Calculated properties

At the RPBE//r2SCAN+rVV10 level, the reaction HF(g) → HF(surface, split or whole) on initially bare anatase TiO2(001), after adsorbing 5.5 HF per nm² (1.28 nm² cell) (remark: not checked against measurements; a rebuilt layer, which a real surface needn't reach; the starting surface has a lower form) shows a cumulative average reaction energy up to this coverage, starting from zero of -1.21 eV and a mean ΔE_rxn from 3.1 nm⁻² up to this coverage of -0.58 eV. According to rev-vdW-DF2//r2SCAN+rVV10, the reaction H(g) → H(surface) on NbN(100) + 5.2 H/nm² (adsorbed on the bare surface) (periodic surface cell, 0.78 nm² in area) (remark: not checked against measurements; a rebuilt layer, which a real surface needn't reach) has a cumulative average reaction energy up to this coverage, starting from zero of -2.43 eV. According to RPBE//r2SCAN+rVV10, the reaction 1/2 O2(g) → O(surface) on O-covered Rh(111) at a coverage of 5.4 O atoms/nm², starting from the clean surface (periodic surface cell, 0.75 nm² in area) (remark: r2SCAN+rVV10 missed its lab check; r2SCAN+rVV10's magnetism here may be an artefact) has a cumulative average reaction energy up to this coverage, starting from zero of -1.59 eV and a mean ΔE_rxn from 4.0 nm⁻² up to this coverage of -1.23 eV. At the rev-vdW-DF2//r2SCAN+rVV10 level, the reaction HF(g) → F(surface) + 1/2 H2(g) on Si(111), with one F on each top Si atom, after adsorbing 3.5 F per nm² (1.15 nm² cell) (remark: r2SCAN+rVV10 missed its lab check on metals; a rebuilt layer, which a real surface needn't reach) shows a cumulative average reaction energy up to this coverage, starting from zero of -0.91 eV. At the RPBE//r2SCAN+rVV10 level, the reaction HF(g) → F(surface) + 1/2 H2(g) on F-covered Au(111) at a coverage of 6.9 F atoms/nm², starting from the clean surface (periodic surface cell, 0.87 nm² in area) (remark: r2SCAN+rVV10 missed its lab check; a rebuilt layer, which a real surface needn't reach) shows a cumulative average reaction energy up to this coverage, starting from zero of 1.33 eV. At the HSE06//r2SCAN+rVV10 level, the reaction H(surface) + HF(g) → F(surface) + H2(g) on Ge(100)-(2×1):H (one H on each dimer atom) with 1.6 H per nm² replaced by F (periodic surface cell, 1.28 nm² in area) (remark: r2SCAN+rVV10 missed its lab check on metals) shows a cumulative average reaction energy up to this coverage, starting from zero of -0.20 eV and a mean ΔE_rxn from 0.8 nm⁻² up to this coverage of -0.19 eV. At the r2SCAN+rVV10 level, the reaction H(surface) + HF(g) → F(surface) + H2(g) on 4H-SiC(000-1):H (1 ML H on the top C layer) after substitution of 1.0 H nm⁻² by F (periodic surface cell, 0.98 nm² in area) (remark: this method missed its lab check on metals; on the hexagonally stacked one of this polytype's two terraces) shows a cumulative average reaction energy up to this coverage, starting from zero of 1.38 eV. According to RPBE//r2SCAN+rVV10, the reaction H(surface) + HF(g) → F(surface) + H2(g) on diamond(111), with one H on each top C atom, after replacing 13.7 H per nm² by F (periodic surface cell, 0.88 nm² in area) (remark: r2SCAN+rVV10 missed its lab check on metals) has a cumulative average reaction energy up to this coverage, starting from zero of 1.24 eV and a mean ΔE_rxn from 9.1 nm⁻² up to this coverage of 1.61 eV. At the rev-vdW-DF2//r2SCAN+rVV10 level, the reaction 1/2 Cl2(g) → Cl(surface) on initially bare GaAs(110), after adsorbing 13.3 Cl per nm² (1.35 nm² cell) (remark: r2SCAN+rVV10 missed its lab check on metals; a rebuilt layer, which a real surface needn't reach) shows a cumulative average reaction energy up to this coverage, starting from zero of -1.53 eV and a mean ΔE_rxn from 11.8 nm⁻² up to this coverage of -1.30 eV. According to HSE06//r2SCAN+rVV10, the reaction HF(g) → HF(surface, split or whole) on initially clean α-Al2O3(1-102) surface after adsorption of 6.6 HF molecules per nm² (periodic surface cell, 1.22 nm² in area) (remark: not checked against measurements) has a cumulative average reaction energy up to this coverage, starting from zero of -1.94 eV and a mean ΔE_rxn from 4.1 nm⁻² up to this coverage of -1.80 eV. According to RPBE//r2SCAN+rVV10, the reaction OH(surface) + 1/2 Br2(g) → Br(surface) + 1/2 O2(g) + 1/2 H2(g) on hydroxylated tetragonal SrTiO3(001) (SrO termination, reconstructed) with Sr-Sr bridging OH and lattice OH, after replacing 0.8 OH per nm² with Br (periodic surface cell, 1.21 nm² in area) (remark: not checked against measurements) has a cumulative average reaction energy up to this coverage, starting from zero of 0.72 eV. At the r2SCAN+rVV10 level, the reaction 1/2 I2(g) → I(surface) on I-covered W(110) at a coverage of 7.1 I atoms/nm², starting from the clean surface (periodic surface cell, 0.85 nm² in area) (remark: this method missed its lab check) shows a cumulative average reaction energy up to this coverage, starting from zero of -2.30 eV and a mean ΔE_rxn from 4.7 nm⁻² up to this coverage of -1.47 eV. At the rev-vdW-DF2//r2SCAN+rVV10 level, the reaction 1/2 H2(g) → H(surface) on H-decorated MoS2 single layer, 2.9 H adatoms per nm² (periodic surface cell, 1.40 nm² in area) (remark: not checked against measurements; a rebuilt layer, which a real surface needn't reach) shows a cumulative average reaction energy up to this coverage, starting from zero of 1.08 eV and a mean ΔE_rxn from 1.4 nm⁻² up to this coverage of 0.86 eV. At the RPBE//r2SCAN+rVV10 level, the reaction O(surface) + Cl2(g) → 2 Cl(surface) + 1/2 O2(g) on initially bare hexagonal La2O3(0001), after replacing 1.7 O per nm² by 2 Cl each (1.20 nm² cell) (remark: not checked against measurements) shows a cumulative average reaction energy up to this coverage, starting from zero of -1.25 eV. According to r2SCAN+rVV10, the reaction N(g) → N(surface) on N-covered Ru(10-10) at a coverage of 1.1 N atoms/nm², starting from the clean surface (periodic surface cell, 0.92 nm² in area) (remark: this method missed its lab check; r2SCAN+rVV10's magnetism here may be an artefact) has a cumulative average reaction energy up to this coverage, starting from zero of -5.56 eV. According to HSE06//r2SCAN+rVV10, the reaction HCl(g) → Cl(surface) + 1/2 H2(g) on Cl/β-Si3N4(0001) (reconstructed, no other adsorbates, Cl coverage 5.3 nm⁻²) (periodic surface cell, 1.50 nm² in area) (remark: not checked against measurements; a rebuilt layer, which a real surface needn't reach; its edge-sharing tetrahedra may be unusually reactive) has a cumulative average reaction energy up to this coverage, starting from zero of -1.16 eV. At the rev-vdW-DF2//r2SCAN+rVV10 level, the reaction O(surface) + Br2(g) → 2 Br(surface) + 1/2 O2(g) on initially bare bixbyite Y2O3(111), after replacing 0.5 O per nm² by 2 Br each (1.94 nm² cell) (remark: not checked against measurements) shows a cumulative average reaction energy up to this coverage, starting from zero of -2.06 eV. At the RPBE//r2SCAN+rVV10 level, the reaction H2S(g) → S(surface) + H2(g) on S-covered Mo(211) at a coverage of 8.3 S atoms/nm², starting from the clean surface (periodic surface cell, 0.97 nm² in area) (remark: r2SCAN+rVV10 missed its lab check; a rebuilt layer, which a real surface needn't reach; r2SCAN+rVV10's magnetism here may be an artefact) shows a cumulative average reaction energy up to this coverage, starting from zero of -2.03 eV.